First-principles data

DFT (PBEsol) gives orthorhombic In$_2$Al$_2$PAs$_2$Sb in Cmmm an enthalpy of formation of -0.05 eV atom⁻¹.
DFT-LDA gives CrB-type VB(001) surface (8.9 Å thick layer) a N(E) within ~0.2 eV of E$_F$ of 0.472 states/eV per atom.
r2SCAN meta-GGA gives orthorhombic NiPdGe$_2$(100) surface in Pmn2$_1$ (5.3 Å thick layer) (remark: doubtful: it includes the strain energy of another functional's geometry) a surface energy per unit area of 1.30 J m-2.
Tersoff (force field) predicts that the (11-20) surface of CSi3 in R3m (8.2 Å film) has a surface energy per unit area of 0.89 J m-2.